DFT results

1. hydroxyl-terminated bixbyite Y2O3(111) with 3.1 bridging OH groups per square nanometer, surface Y atom (bonded to 5 O, and to Cl of the adsorbate; 1.5 Å below the adsorbate-free surface's top heavy atom; one of 3 alike) beside the adsorbed product of the step O-H* + TiCl4 → O-TiCl3* + HCl, θ = 0.52 nm⁻²: PBEsol ΔSCF on r2SCAN+rVV10 geometries (remark: its lab check passed, but had no case like this; the product may have lower forms; less sure for a transition metal in a compound) Y 3d5/2 relative binding energy (substrate line set to zero) 0.35 eV
2. one Ta adatom on strained Rh(111) (ε_xx = ε_yy = +1.5%): r2SCAN+rVV10 (remark: not checked against measurements; the slab's magnetism may be an artefact) E_a for hopping along the fast-diffusion direction 0.423 eV
3. ZnF2 (110) surface, ligand transfer F* + SiCl3(CH3) → Cl* + SiFCl2(CH3), which hands Cl to a top Zn atom (originally bonded to 5 F), 1.65 nm² surface cell: transition-state theory on RPBE//r2SCAN+rVV10 (remark: r2SCAN+rVV10 missed its lab check on barriers) log10 r (r in s⁻¹ per free site) from the gas phase at 1 Torr, 150 °C -12.5, log10 r (r in s⁻¹ per free site) from the gas phase at 1 Torr, 250 °C -10.0, log10 r (r in s⁻¹ per free site) from the gas phase at 1 Torr, 350 °C -8.3
4. NbN (space group Fm-3m), triaxial tension, σ_1 = σ_2 = σ_3: r2SCAN (remark: not checked against measurements; in r2SCAN the structure is unstable, or nearly so, even before it's strained; earlier instabilities weren't tested) first-peak true stress of the perfect crystal under hydrostatic tensile loading 53.0 GPa, mean linear engineering strain corresponding to the ideal strength 16 %, ratio of theoretical strength to triaxial modulus 3B 0.055
5. cubic GaSb, pair made of interstitial hydrogen and a gallium-on-antimony antisite defect (H_i–Ga_Sb), charge -1, atom: Sb with 4 Ga at 2.64 to 2.68 Å, 4.0 Å from the defect: PBEsol ΔSCF on r2SCAN geometries (remark: such values missed their lab check, which had only other elements; one k-point can split like atoms by about 0.3 eV) Sb 3d core-level shift (CLS) referenced to the ideal bulk crystal -0.26 eV
6. face-centered cubic Au, vacancy-mediated zinc diffusion on the gold sublattice, path: the lowest for long-range travel: RPBE (remark: a rival form or path lies close; the same calculation in PBEsol missed its lab check) lowest principal component of the activation elastic dipole tensor, transition state minus the orientation average of the ground state (positive if the crystal expands) 0.9 eV, middle eigenvalue of ΔP = P_saddle − ⟨P_ground state⟩, with ⟨ ⟩ the average over orientations (positive for lattice expansion) 1.0 eV, ΔP_max, largest principal elastic dipole of the transition state after subtracting the orientation-averaged ground-state dipole (positive for dilatation of the crystal) 4.0 eV
7. hexagonal GaN, cadmium on the gallium site (CdGa), charge 0, spin 1/2, about Cs symmetry, nucleus: Ga with 4 N at 1.94 to 1.95 Å, 3.52 Å from the atom with the most spin: HSE06 C_Q(⁶⁹Ga) -1.70 MHz, EFG asymmetry parameter η 0.83, net spin within the atom's Voronoi cell -0.002 electrons, net s-electron spin within the atom's projector augmented-wave sphere -0.001 electrons, N_p↑ − N_p↓ in the atom's PAW sphere -0.002 electrons, d contribution to the site's PAW-sphere spin magnetisation 0.001 electrons
8. zinc-blende SiC, tungsten on the silicon site (WSi), net spin moment: 1 μB for charge +1, 2 μB for charge 0: r2SCAN (remark: such energies were too low in their lab check) vertical PL energy, conduction band electron captured by the defect at q = +1 0.07 eV, vertical defect-to-conduction-band transition energy, initial charge 0 0.63 eV, vertical emission energy for radiative capture of a hole by the defect in charge state 0 1.09 eV, vertical excitation energy from the VBM to the defect level, initial charge state +1 1.66 eV
9. Ru(10-10) at a terrace loading of 1.1 O/nm², etch step *RuO2 + *O → RuO3(g) (the Ru is an adatom, and takes O from the terrace), 0.92 nm² surface cell: RPBE//r2SCAN+rVV10 (remark: not checked against measurements; a higher saddle may lie on the way; its electronic state is in doubt; r2SCAN+rVV10's magnetism here may be an artefact; the saddle may be that of another motion) reaction barrier 0.57 eV, reverse reaction barrier with the products still adsorbed 0.01 eV, overall barrier height with desorption, max(E_j − E_i) for state j after state i 5.40 eV
10. reaction Hf(HN(CH3)2)(N(CH3)2)(NH2)(Cp)* → Hf(N(CH3)2)(NH2)(Cp)* + HN(CH3)2* on Hf/N-terminated HfN(100): harmonic transition-state theory on RPBE//rev-vdW-DF2 (remark: the barrier may be far too high, as the path may not begin at the reactant's lowest pose; no saddle, as the path falls straight to the products) 200 °C forward rate constant, log10(k/s⁻¹) 12.3, 300 °C forward rate constant, log10(k/s⁻¹) 12.5, 400 °C forward rate constant, log10(k/s⁻¹) 12.7, base-10 logarithm of the per-site reverse rate constant in s⁻¹ at 300 °C and unit coverages 2.1
11. amorphous In-Ga-Zn oxide (In:Ga:Zn = 1:1:2), Zn atom (bonded to 4 O; 3.53 Å from the defect) at an O vacancy holding one H (charge -1; as H on metal; the missing O was bonded to 1 In, 1 Ga and 2 Zn; nearest metals In at 2.0 Å, Zn at 2.0 Å, Zn at 2.1 Å, Ga at 2.2 Å and Zn at 3.4 Å): HSE06 on r2SCAN geometries (remark: such values missed their lab check; a learned potential made the glass; metals trap two of the electrons, and in HSE06 such forms are almost never as stable as charge +1; the sign means little, as η is near 1) C_Q (e²qQ/h) of ⁶⁷Zn -12.4 MHz
12. otherwise hydrogen-covered silicon (110) face, band of the As-H stretch of AsH2 bonded to Ge (one mode per cell) at the reacting site after the step AsH3(g) → AsH2* + H* (at two bonded surface atoms (bare Ge and bare Ge)), cell area 1.3 nm²: PBEsol (remark: the product may have lower forms) band position (harmonic approximation) 2125 1/cm
13. one F atom on unsupported monolayer graphene containing a six-atom ring vacancy with substitutional N at its 6 edge sites: HSE06-D3(BJ) on r2SCAN+rVV10 geometries (remark: r2SCAN+rVV10 missed the one such barrier measured; partly strain, at r2SCAN+rVV10's lattice constant) through-sheet diffusion barrier measured from the landing position 0.94 eV, energy at the permeation saddle point (free-atom limit taken as zero) -0.40 eV, E_TS for penetration relative to ½ F2 0.36 eV, TS energy for passing through the layer relative to the pristine-layer adatom 0.84 eV
14. diffusion of the pair of substitutional Cl and a vacancy on N sites along the (10-12) twin boundary in WC-type TaN: r2SCAN (remark: not checked against measurements; not relaxed in its magnetic state) excess migration barrier over bulk for the easiest direction -0.92 eV, migration barrier in the easiest direction minus the bulk's, plus the segregation energy -5.48 eV
15. Nb in place of one Si atom 5.1 Å below the Si-terminated PtSi(011) surface, axes b < a < c: rev-vdW-DF2 height of Nb relative to the top atomic plane of the clean surface -5.03 angstrom, off-site displacement of Nb 0.45 angstrom, nearest-neighbor Nb–Pt distance 2.54 angstrom, nearest-neighbor Nb–Si distance 2.81 angstrom, QTAIM charge of Nb 1.41 e, maximum host-atom displacement Δr_max 0.65 angstrom
16. amorphous indium-zinc oxide (1:3 In:Zn), In atom (bonded to 5 O; 2.92 Å from the defect) at interstitial H (charge -1; as a hydroxyl; nearest metals Zn at 2.4 Å, Zn at 2.4 Å, Zn at 2.7 Å, Zn at 2.8 Å and Zn at 2.9 Å): r2SCAN (remark: such values missed their lab check, which had only other elements; a learned potential made the glass; it may ionize in a larger cell; metals trap two of the electrons, and in HSE06 such forms are almost never as stable as charge +1; includes a lasting rearrangement of the glass) quadrupole coupling constant C_Q of ¹¹⁵In 148 MHz, EFG asymmetry parameter η 0.61